reaction Rh(CH2CHCH2)* + O* → Rh* + CH2CH(CH2)O* on Rh(100) by r2SCAN+rVV10//rev-vdW-DF2 (remark: the same calculation in rev-vdW-DF2 missed its lab check; the saddle is only one stage's, and another may be higher; DFT didn't follow the whole path) → ETS − EIS, with the reactants adsorbed separately as the initial state 1.71 eV
reaction Ir(EtCp)(chd)* + O* → Ir(EtCp)* + cyclo[CH(O)CHCH2CH2CHCH]* on Ir(111) precovered with 7.4 O per nm², 1.61 nm² cell, chd: 1,3-cyclohexadiene by RPBE//rev-vdW-DF2 (remark: includes a transfer of charge that depends on the cell, and is probably overstated; an adsorbed state may be short-lived; DFT didn't follow the whole path) → ETS − EIS, with the reactants adsorbed separately as the initial state 2.20 eV
the reaction Ru(acac)2(CO)2* + O* → Ru(acac)(CO)2* + CH3C(O)2CHC(CH3)O* on Ru(0001) precovered with 5.0 O per nm², 1.59 nm² cell, acac: acetylacetonate by RPBE//rev-vdW-DF2 (remark: a lower path, on which other bonds change too, may exist; only an estimate, as no saddle converged) → ETS − EIS, with the reactants adsorbed separately as the initial state 1.10 eV
the reaction HCOOH* + F* → HCOO* + HF* on Mo(321) precovered with 10.8 F per nm², 1.11 nm² cell by RPBE//rev-vdW-DF2 → ETS − EIS, with the reactants adsorbed separately as the initial state 1.21 eV, reverse reaction barrier with respect to separately adsorbed products 1.10 eV